Computed values

## SnHgCu2S4 (Pmn21)
SevenNet-0 (machine-learned potential) results
formation energy from the elements: -0.30 eV per atom